Simulation summary

compound, symmetry, system, functional, remark, conduction-band effective mass [mₑ]
GaAsS4, I-4, -, r²SCAN, -, 0.87
Zn₂SnSiN₄, "I-4, No. 82", -, PBEsol, -, 0.19
Cs₂ThBr₂I₄, "C2/m, No. 12", -, r²SCAN, doubtful, 6.02
Na₂InGaSe₄ (sodium indium gallium selenide), "I-42m, No. 121", -, r²SCAN, -, 0.19
NaLiGa₂Te₄ (sodium lithium gallium telluride), "I-4, No. 82", -, PBEsol, doubtful, 0.22
Mg₄CdZnSe₆ (magnesium cadmium zinc selenide), "P2/m, No. 10", -, PBEsol, -, 0.24
Rb₂TeCl₆, "I4/m, No. 87", -, PBEsol, -, 0.62
Li₂CaBr₄ (lithium calcium bromide), "C2/m, No. 12", -, rev-vdW-DF2, -, 0.35
Ga₂BAlN₃As, "Pm, No. 6", -, r²SCAN, -, 0.23
Fr2Cs6Te3Se, Fmm2, -, PBEsol, -, 0.30
AgAuS, P21/m, -, r2SCAN+D3(BJ), -, 0.13
BaSiF₆, "Fm-3m, No. 225", -, LDA, -, 0.62
Zr₂Te₃SeCl₄, "Cm, No. 8", -, r2SCAN+D3(BJ), -, 0.33
Ca₂PtO₄ (calcium platinum oxide), "Imma, No. 74", -, PBEsol, -, 1.05
MgCdGe2P3As, P1, -, PBEsol, -, 0.10
PbCdSn₂Se₄ (lead cadmium tin selenide), "C2/m, No. 12", -, r²SCAN, -, 0.18
CdSrICl₃, "R3m, No. 160", -, TASK, -, 0.84
NaCd₂GaO₄ (sodium cadmium gallium oxide), "I-42m, No. 121", -, PBEsol, -, 0.19
PbZn₃Se₂Te₂, "Amm2, No. 38", -, PBEsol, -, 0.30
Pb₄S₂SeTe, "P4mm, No. 99", -, v2-sregTM, -, 1.08
K3AlP2, Ibam, -, HSE06, -, 0.24
BeCd₃S₂Se₂, "R3m, No. 160", -, r²SCAN, -, 0.16
CdSn₂Br₆ (cadmium tin bromide), "C2/m, No. 12", -, rVV10, -, 0.54
Mg2Y2Cu2As3P, Cm, -, r²SCAN, doubtful, 0.52
CdGa₂SnAs₄ (cadmium gallium tin arsenide), "I-42m, No. 121", -, HSE06, -, 0.03
Ca₂Zn₄S₂TeSe₃, "C2, No. 5", -, r²SCAN, -, 0.19
GaSBr, "C2/m, No. 12", -, rVV10, doubtful, 0.53
AlSiO3, P-31m, -, LDA, -, 1.17
AlB₂N₂P, "I-4m2, No. 119", -, WC, -, 0.35
KCa₂InCl₆ (potassium calcium indium chloride), "R3, No. 146", -, TASK, -, 0.91
MgZn7S6Se2, P3m1, -, HSE06, -, 0.19
Cs2AgBiBr6, Fm-3m, at 1 GPa, PBEsol, -, 0.28